| crystal | symmetry | system | method | calculated band-gap energy [eV] |
|---|---|---|---|---|
| Mg5BeNiO8 | Immm, No. 71 | - | DFT-HSE06 | 3.3 |
| VWMn4 | P-3m1, No. 164 | at the lattice parameters of NbWMn4 | DFT-r2SCAN | 0.0 |
| SbAs3Se6 | P21/m, No. 11 | uniaxially strained by +1.6% along [100], zero transverse strain | r2SCAN+D3(BJ) | 0.7 |
| Co2Pt2Cu3 | C2/m, No. 12 | - | DFT-HSE06 | 0.0 |